{"compound": "BiAsSeTe2", "system": "sheet", "method": "PBE0@PBE", "computed energy gap [eV]": 1.5}
{"compound": "orthorhombic PtSi", "space_group": "Pnma", "system": "-0.75% biaxial strain in the (010) plane", "method": "PBEsol", "computed energy gap [eV]": 0.0, "measured": "unstrained PtSi (B31, Pnma): band gap 0 eV (a metal, no gap)"}
{"compound": "NaCl-type TlI", "method": "HSE06", "computed energy gap [eV]": 2.7, "measured": "TlI (Cmcm): band gap 2.8 eV"}
{"compound": "epsilon1-Cu3Ge", "space_group": "Pmmn, No. 59", "system": "+1.2% shear, axes [001] and [100]", "method": "PBE", "computed energy gap [eV]": 0.0}
{"compound": "SnZnO2", "space_group": "P4mm, No. 99", "method": "PBE0@PBE", "computed energy gap [eV]": 2.9}
{"compound": "LuNbN2F2", "space_group": "P-4m2, No. 115", "method": "PBE", "computed energy gap [eV]": 1.9}
{"compound": "WGePbO6", "space_group": "P2, No. 3", "method": "HSE06@PBE", "computed energy gap [eV]": 4.9}
{"compound": "SnPtS4", "system": "free-standing 2D crystal, +1% uniaxial strain along the shortest lattice vector", "method": "BLYP", "computed energy gap [eV]": 1.3}